cesium potassium copper arsenide Cs2KCu3As2 (space group R-3m) / r²SCAN (remark: doubtful: the cell and its end members may not have kept one structure) / ΔE_mix vs. R-3m K3Cu3As2 and R-3m Cs3Cu3As2 54.98 meV/atom
cesium potassium copper arsenide CsK2Cu3As2 (space group R-3m) / DFT-LDA (remark: doubtful: it includes the strain energy of another functional's geometry) / ΔE_mix vs. R-3m K3Cu3As2 and R-3m Cs3Cu3As2 -20.39 meV/atom